crystal	space group	case	method	remark	result
TaSn4Se10	P-3m1	neutral selenium monovacancy (site 4 of 5), 45-atom cell, from the pure elements	rVV10	doubtful: the cells may differ in a second way, such as a distortion that only some of them made, so their differences needn't come from the stated change	defect formation energy 0.77 eV
Sn3Ge3Si8	R3m	neutral germanium monovacancy (site 2 of 3), 42-atom cell, from the pure elements	PBEsol	doubtful: a label or description may not fit the structure that was computed	defect formation energy 1.28 eV
Sm2Fe2O3Se2	I4/mmm	(100) surface, 3.9 Å film	r2SCAN	-	electronic density of states near the Fermi level (within about 0.2 eV) 0.710 states/eV per atom; spin polarization near EF 42.64 %; largest on-site spin moment 5.030 μ_B
HfMoSn3Se10	Cm	isolated sheet, 1 layer	r²SCAN+rVV10+SOC	doubtful	work function Φ 5.63 eV
Ta7BiGa4C4	Cm	close pair	PBEsol	doubtful	E_int of the pair (< 0 for attraction) -1.397 eV
LaYAsSb	R3m	(11-20) face, 6.5 Å film	HSE12s	-	calculated lowest direct bandgap 0.256 eV
MgPb3S4	C2/m	neutral interstitial magnesium, 48-atom cell, from the pure elements	HSE06	doubtful: it includes the strain energy of another functional's geometry	defect formation energy 1.25 eV
AlBN2	P-4m2	neutral B interstitial, 32-atom cell, from the pure elements	r2SCAN	-	defect formation energy 7.15 eV
Pd5Sn	C2/m	(100) face, 12.4 Å film	r2SCAN	-	electronic density of states near the Fermi level (within about 0.2 eV) 0.745 states/eV per atom
CdInSbTe	R3m	-	r2SCAN	-	lattice constant a 4.629 Å; c 22.80 Å
Sc6Ag5Bi	Immm	neutral silver monovacancy (site 3 of 3), 24-atom cell	OFR2	-	electronic density of states near the Fermi level (within about 0.4 eV) 1.000 states/eV per atom
VMnIr2	P4/mmm	neutral manganese monovacancy, 32-atom cell, from the pure elements	SevenNet-l3i5 (machine-learned potential)	-	defect formation energy 1.78 eV
PuRh3	Pm-3m	neutral Pu-on-Rh antisite, 32-atom cell	PBEsol	-	electronic density of states near the Fermi level (within about 0.4 eV) 2.167 states/eV per atom; spin polarization near EF 67.78 %; net μ_spin per cell 31.41 μ_B; largest on-site spin moment 4.260 μ_B
PdAuCuSn2	P3m1	-	PBEsol	-	volume 18.5 Å³/atom
Ag2GaAl6	C2/m	neutral nitrogen interstitial, 27-atom cell, from the pure elements	PBEsol	-	defect formation energy -0.47 eV
Rh5NiAl4	P4/mmm	(110) face, 4.2 Å film	r2SCAN	-	largest on-site spin moment 1.114 μ_B
Hf4ZrC5	I4/mmm	(110) surface, 6.9 Å film	r2SCAN	-	work function Φ 3.80 eV
Ba2RhPdGa	P4/nmm	rubidium substituting for barium (10-fold site), 12.5% Rb	v2-sregTM	-	electronic density of states near the Fermi level (within about 0.4 eV) 0.481 states/eV per atom
Ga3Al2P5	C2	(100) surface, 8.6 Å film	LDA	-	valence band maximum below the vacuum level 4.89 eV
RbCaCl3	R3c	-	PBEsol	-	volume 29.5 Å³/atom
ZrTi2MoGe2	P4mm	-	HSE06	-	electronic density of states near the Fermi level (within about 0.4 eV) 0.472 states/eV per atom
Ta2NbMoC3	R3m	manganese substituting for tantalum (3-fold site), 1 in 8	r2SCAN	-	electronic density of states near the Fermi level (within about 0.4 eV) 0.319 states/eV per atom; spin polarization near EF -1.46 %; net μ_spin per cell 3.707 μ_B; largest on-site spin moment 3.380 μ_B
RbI3	Pnma	(001) face, 14.7 Å film	r2SCAN	-	specific surface energy 0.10 J/m2
Pb4Cd2Se5Te	P-3m1	(10-10) surface, 3.7 Å film	HSE06	-	calculated band-gap energy 1.64 eV
HfSnO4	Cmmm	neutral H interstitial, 48-atom cell, from the pure elements	PBEsol	-	defect formation energy 0.99 eV
Nb2V3Al	P6_3/mmc	(10-10) face, 8.4 Å film	r2SCAN	-	calculated band-gap energy 0.00 eV
BaSiF6	R-3m	(11-20) face, 3.6 Å film	HSE06	-	electron affinity χ 1.59 eV
RbAuO	I4/mmm	-	HSE06	-	B0 28 GPa
Zr2TiNb2N5	I4mm	-	SevenNet-0 (machine-learned potential)	-	C44 65.91 GPa; isotropic Poisson ratio (VRH) 0.354; polycrystalline longitudinal sound velocity 7.746 km s⁻¹; polycrystalline transverse sound velocity 3.680 km s⁻¹; ΘD (elastic) 547.8 K
V3MnGa2C2	P3m1	neutral Mn vacancy, 32-atom cell	PBEsol	doubtful	net μ_spin per cell 3.069 μ_B
Pd2AgSe4	I41/amd	Cu substituting for Ag, 1 in 4	PBEsol	-	electronic density of states near the Fermi level (within about 0.4 eV) 0.484 states/eV per atom
TiNbW2N4	Amm2	-	HISS	-	electronic density of states near the Fermi level (within about 0.4 eV) 0.215 states/eV per atom